{"formula": "C12H10Cl2ZnN2O4", "sg": "P-1", "case": "+3% uniaxial strain along [100], other dimensions held", "xc": "r2SCAN+D3(BJ)", "remark": "doubtful: the cell isn't fully relaxed", "directionally averaged hole effective mass (harmonic mean) [m₀]": 1.823, "E_strain [meV atom⁻¹]": 0.966, "σ (uniaxial, tension positive) [GPa]": 0.902}
{"formula": "tetragonal CsAuBr3 perovskite", "case": "-0.8% biaxial strain in the (001) plane", "xc": "r2SCAN meta-GGA", "directionally averaged hole effective mass (harmonic mean) [m₀]": 0.175, "E_strain [meV atom⁻¹]": 0.719, "mean biaxial stress (tension positive) [GPa]": -0.360}
{"formula": "triclinic Cs2PbO2", "sg": "P-1, triclinic", "xc": "MACE-MPA-0 (machine-learned potential)", "volume [Å³ per atom]": 30.3}
{"formula": "rhombohedral Cu6Si", "sg": "R-3m, rhombohedral", "xc": "GGA-PBEsol", "volume [Å³ per atom]": 11.5}